Computed values

Task: estimate the r²SCAN+D3(BJ) result for BaSr₂Lu₄O₉ in #146.
Answer: ε(0) 21.4

Task: estimate the PBEsol result for Rb₃TaSeTe₃ in #160 (using the K₃TaSeTe₃ cell parameters).
Answer: ε(0) 8.1

Task: estimate the r2SCAN result for RbC₂O₂ in #12 (remark: doubtful: it relaxed to a cell whose proportions differ from the given one's by over 8%).
Answer: ε(0) 5.5

Task: estimate the r²SCAN+D3(BJ)-ATM result for Li₂CdBr₄ in #111.
Answer: ε(0) 5.3

Task: estimate the PBEsol result for ordered Sn₀.₅Si₁.₅GeN₄ in #6.
Answer: ε(0) 10.5

Task: estimate the PBEsol result for Zn₂P₂O₇ in #15.
Answer: ε(0) 8.3
In the lab, it shows a static permittivity of 7.5 (α, ceramic, microwave frequency, sintered at 875 C).

Task: estimate the r²SCAN+D3(BJ)-ATM result for SnHfSi₂O₇ in #5.
Answer: ε(0) 28.7

Q: What does PBEsol give for K₄Br₂IClF₄ in #38?
A: The ε(0) is 8.4.

Q: What does r²SCAN+D3(BJ)-ATM give for NiAs-type MgTe in P63/mmc?
A: The ε(0) is 17.4.
Experimentally, MgTe (β, wurtzite, P63mc) has a static permittivity of 6.1.

Task: estimate the PBEsol result for Pb2CdS2Se in Cm (remark: doubtful).
Answer: ε(0) 46.8

Q: What does PBEsol give for BaSnN₂ in #122?
A: The ε(0) is 18.9.

Q: What does r2SCAN give for BAsO₄ in #216?
A: The ε(0) is 6.1.

Task: estimate the PBEsol result for Sc2AlN3 in C2/m (remark: doubtful).
Answer: ε(0) 49.1

Task: estimate the r2SCAN result for MgSnP₂ in #122 (ε = +3.6% along [110], all other strain components zero).
Answer: ε(0) 11.0

Q: What does PBEsol give for K2PdS2 in Cmc21?
A: The ε(0) is 9.4.

Task: estimate the r²SCAN+D3(BJ) result for Cd₂BiSbO₆ in #148 (using the Zn₂BiSbO₆ cell parameters).
Answer: ε(0) 24.1

Task: estimate the SOGGA result for Ruddlesden-Popper Ba₂ZrO₄ (P = 12 GPa).
Answer: ε(0) 31.1

Q: What does PBEsol give for BeO₂ in #205 (ε_biax = -1% in the (001) plane)?
A: The ε(0) is 13.5.

Q: What does PBEsol give for Ba2CdO3 in P-3m1?
A: The ε(0) is 35.7.

Q: What does PBEsol give for Rb2K2Ag2AsP in Pm (remark: doubtful)?
A: The ε(0) is 11.8.

Q: What does r2SCAN give for K₂AuH₅ in #107?
A: The ε(0) is 5.9.

Task: estimate the PBEsol result for ordered Cs₂.₅Rb₀.₅Au₂I in #12.
Answer: ε(0) 6.6

Task: estimate the PBEsol result for B-V₂O₅ (under +4.5% shear between [001] and [010]).
Answer: ε(0) 67.7
In experiments on unstrained V2O5 (Pmmn), the static permittivity is 13.8.

Task: estimate the PBEsol result for KZrAsO5 in C2/c.
Answer: ε(0) 21.4

Q: What does PBEsol give for CaAlSiN₃ in #4?
A: The ε(0) is 11.2.

Q: What does PBEsol give for Sr2TaNO3 in Cmcm (remark: doubtful: two programs disagree under PBEsol)?
A: The ε(0) is 98.4.

Task: estimate the PBEsol result for SrLa2HfO6 in R-3.
Answer: ε(0) 24.8

Task: estimate the r²SCAN+D3(BJ)-ATM result for ordered Cs₀.₅Rb₀.₅LiS in #99.
Answer: ε(0) 8.1

Q: What does PBEsol give for K2NiF4-type Rb₂ZnF₄ in #139?
A: The ε(0) is 7.6.

Q: What does PBEsol give for BaSr₂Zn₃O₆ in #5?
A: The ε(0) is 13.0.

Task: estimate the r2SCAN result for ordered Cd₀.₂₅Hg₀.₂₅Zn₀.₅S in #8 (-0.75% axial strain in the [010] direction).
Answer: ε(0) 11.3

Q: What does PBEsol give for Mg₂SO in #65?
A: The ε(0) is 6.9.